Calculated properties

Task: estimate the vdW-DF-cx result for monoclinic CoPtSi$_4$Ti$_2$ in #6 (on the lattice of CoPtNi2Si4).
Answer: mean density of states in a window of roughly ±0.2 eV centred on E$_F$ 0.613 states/eV per atom

Q: What does TASK give for tetragonal CCr in #141?
A: The mean density of states in a window of roughly ±0.2 eV centred on E$_F$ is 0.526 states/eV per atom.

Task: estimate the optB88-vdW result for tetragonal Ga$_2$Ni in #123.
Answer: mean density of states in a window of roughly ±0.2 eV centred on E$_F$ 0.517 states/eV per atom and mean Fermi velocity ⟨v$_F$⟩ 6.408 10⁵ m/s

Task: estimate the HSE result for tetragonal InSTe$_2$Y$_4$ in #139.
Answer: mean density of states in a window of roughly ±0.2 eV centred on E$_F$ 0.196 states/eV per atom

Q: What does r²SCAN give for tetragonal Ba$_2$LuO$_6$W in #123?
A: The mean density of states in a window of roughly ±0.2 eV centred on E$_F$ is 0.247 states/eV per atom.

Task: estimate the GGA-PBEsol result for tetragonal In$_2$RhV$_5$ in #115 (+3% shear strain between [100] and [001]).
Answer: mean density of states in a window of roughly ±0.2 eV centred on E$_F$ 0.761 states/eV per atom, energy relative to the unstrained structure 1.535 meV atom⁻¹ and shear stress σ$_s$ 1.234 GPa

Task: estimate the SCAN result for rhombohedral Pd$_2$Te$_3$ in #166 (remark: doubtful).
Answer: mean density of states in a window of roughly ±0.2 eV centred on E$_F$ 0.382 states/eV per atom

Q: What does HSE give for La4PdAg3 in Pmm2 (-0.75% biaxial strain in the (001) plane)?
A: The mean density of states in a window of roughly ±0.2 eV centred on E$_F$ is 0.749 states/eV per atom, the energy relative to the unstrained structure is 0.495 meV atom⁻¹ and the average of the two in-plane principal stresses (tension taken as positive) is -0.366 GPa.